formula; space group; case; theory; remark; result
amorphous In-Ga-O with In:Ga = 2:1; -; "In atom (bonded to 6 O; 2.61 Å from the defect) at interstitial H (charge -1; as a hydroxyl; nearest metals In at 2.6 Å, In at 2.6 Å, In at 2.6 Å, Ga at 2.8 Å and In at 2.9 Å)"; r2SCAN; "not checked against measurements; a learned potential made the glass; it may ionize in a larger cell; metals trap two of the electrons, and in HSE06 such forms are almost never as stable as charge +1; without the cell's charged background, about 0.2 eV higher per unit of positive charge; with the core hole its sign may differ"; "initial-state contribution to the In 1s binding energy shift from the average over In atoms in the defect-free film -0.30 eV; In 1s binding energy shift without final-state effects, relative to the same atom in the absence of the defect -0.19 eV"
Si₀.₅Ge₀.₅(100), with OH on each dimer's Si and H on its Ge, on alternate sides of the row; -; "band of the Si-O stretch of OH bonded to Si (mixed with the bend of OH bonded to Si; motion of the slab's own bonds; the higher in wavenumber of 2 such; 2 modes per cell) at the reacting site before the step O-H* + MoO2Cl2 → O-MoO2Cl* + HCl, slab model with a cell area of 1.2 nm²"; r2SCAN+rVV10; one random arrangement of the alloy; "ω_harm (lowest mode of the band) 883 cm^-1; max. harmonic freq. in the band 888 cm^-1"
4H-SiC; -; point defect Nb_Si, 4H structure, k site of the Si sublattice, defect charge -1, 2 unpaired spins, 1E20 defects/cm3, scattering by free electrons and holes omitted; HSE06 (partly with r2SCAN force constants) + T-matrix and Boltzmann transport; "the same calculation in r2SCAN missed its lab check on dopants that give free carriers; the defect's scattering is probably a little low; leaves out scattering by the defect's spin or reorientation; rough, as its electronic state depends on the k-points"; "mean inverse phonon lifetime at 2 THz from defect-induced force-constant changes alone 0.24 ns⁻¹; mean inverse phonon lifetime at 3 THz from defect-induced force-constant changes alone 1.3 ns⁻¹; mean inverse phonon lifetime at 4 THz from defect-induced force-constant changes alone 5.3 ns⁻¹; mean inverse phonon lifetime at 6 THz from defect-induced force-constant changes alone 120 ns⁻¹; mean inverse phonon lifetime at 8 THz from defect-induced force-constant changes alone 130 ns⁻¹; mean inverse phonon lifetime at 12 THz from defect-induced force-constant changes alone 72 ns⁻¹"
amorphous In-Zn oxide (In:Zn = 2:1); -; O atom (bonded to 2 In and 2 Zn at 1.94 to 2.22 Å), defect-free, quenched sample 7; r2SCAN with semicore states; "such values missed their lab check; a learned potential made the glass"; electric quadrupole coupling constant C_Q of the O-17 nucleus 1.96 MHz
OH-terminated α-cristobalite SiO₂(101) with 4.9 single Si-OH groups per nm²; -; "band of the twist of CH2 bonded to C and N (mixed with the rock of CH3 bonded to C; wag of CH2 bonded to C and N; 6 modes per cell) at the reacting site after the step O-H* + Hf(NEt2)4 → O-Hf(NEt2)3* + HNEt2, slab model with a cell area of 1.6 nm²"; PBEsol; "not checked against measurements; the product may have lower forms; rough, from few k-points"; IIR per cell (in-plane, x + y) 37 km/mol
GaN(0001):OH/H₂O (3:1 over the surface Ga atoms); -; reaction O-H* + AlMe3 → O-AlMe2* + CH4 (first ligand exchange), 1.05 nm² simulation cell; rev-vdW-DF2//r2SCAN+rVV10; "not checked against measurements; the polar slab has an unscreened field"; "ΔE_rxn from the separated reactants to the separated products -2.61 eV; ΔE_rxn from the separated reactants to the separated products, at the most favourable site found -2.74 eV; pre-desorption reaction energy, from separated reactants to adsorbed products -2.77 eV; desorption energy of the gaseous product 0.16 eV"
α-SnO; P4/nmm; Hᵢ–N_O pair, charge 0, C1 but nearly Cs symmetry, local vibrational mode: the 2nd highest of 4, a bend or wag of H across its bond to N; PBEsol at r2SCAN's lattice; -; harmonic vibrational wavenumber 992 cm^-1
product-side complex on the gas-phase ligand-exchange pathway from InH(CH₃)₂ + AlH₃ to InH₂(CH₃) + AlH₂(CH₃); -; S = 0; ωB97X-D3(BJ); -; "distance between the Al and C atoms that become bonded in the reaction 1.95 Å; Mayer bond order of the Al–C bond formed in the reaction 1.09"
low-density a-InGaZnO₄ (ρ = 5.53 g/cm³); -; "Zn atom (neighbours O at 1.90 and 1.96 Å; H at 1.55 Å; nearest metal Zn at 2.98 Å; 1.55 Å from the defect) at an O vacancy holding two H (charge 0; as two H on metals; the missing O was bonded to 3 In and 1 Ga; nearest metals Ga at 1.9 Å, In at 2.3 Å, In at 2.4 Å, In at 2.8 Å and Zn at 3.3 Å)"; HSE06 ΔSCF on r2SCAN geometries; "not checked against measurements; a learned potential made the glass; includes a lasting rearrangement of the glass"; Zn 2p BE shift vs. mean Zn BE of the defect-free film 0.46 eV
CH₃C(CH₂)(CH₃)N(ads) → CH₃C(CH₂)CH₃(ads) + N(ads) on Mo₃Si(110) (Si termination, Si precoverage 14.8 nm⁻²); -; periodic surface cell of 1.35 square nanometres; harmonic transition-state theory on optB88-vdW//rev-vdW-DF2; "the same calculation in rev-vdW-DF2 missed its lab check on clean surfaces' barriers; the surface itself rearranges; an adsorbed state may be short-lived; the layer has a lower arrangement that the search missed; the layer rearranges into a lower form than its reference; the barrier may be too low, as DFT didn't follow the whole path"; "log10 of the forward rate coefficient in s⁻¹ at 200 °C 5.2; log10 of the forward rate coefficient in s⁻¹ at 300 °C 6.9; log10 of the forward rate coefficient in s⁻¹ at 400 °C 8.0"
ZnO in the NaCl (B1) structure with 4.17% lanthanum on the metal sites and compensating metal vacancies on 2.08% of them; -; zero stress, one Zn₄₅La₂O₄₈ special quasirandom structure (SQS); LDA; the same calculation in r2SCAN+rVV10 missed its lab check; energy relative to the wurtzite phase 198.5 meV per formula unit
MgCp2 adsorbed on bare TiN(100); -; coverage 0.86 per nm², intact; vdW-DF2; "the same calculation in r2SCAN+rVV10 missed its lab check; partly dissociated, with a bond stretched by over 18%"; binding energy to the surface (negative if bound) -0.63 eV